Simulation summary

| crystal | system | theory | remark | length of the new Hf-O bond in the product [angstrom] |
|---|---|---|---|---|
| amorphous HfO2 with 6.7 OH per nm² | reaction O-H* + HfCl4 → O-HfCl3* + HCl, 1.19 nm² cell | r2SCAN+rVV10 | one patch of a glass that a learned potential made | 1.88 |